Computed values

At the r²SCAN+rVV10 level, CsYS4 (P4/nbm, no. 125) shows a valence-band separation Ev1 − Ev2 of 0.75 eV. At the r2SCAN level, La6Au5Zn (Immm) shows a plasma energy of 4.20 eV, a √⟨v_F²⟩ of 5.14 ×10⁵ m/s, a figure of merit ρ0λ of 15.5 ×10⁻¹⁶ Ω m², a smallest principal plasma frequency of 3.96 eV, a largest principal plasma frequency of 4.53 eV and a product of resistivity and electron mean free path along the most favourable axis of 13.2 ×10⁻¹⁶ Ω m².